First-principles data

cyclic C(C(C)(CH2))CCHC(CH3)(O)CHCH adsorbed on Ru(10-11) by RPBE//rev-vdW-DF2 (remark: the same calculation in rev-vdW-DF2 missed its lab check) -> ΔE_f (vs. CH4(g), H2O(g), H2(g)) 12.39 eV